{"formula": "β-Si3N4", "case": "started as P63", "xc": "LAK", "relative energy E_rel (reference: P63/m structure) [meV per atom]": -0.01}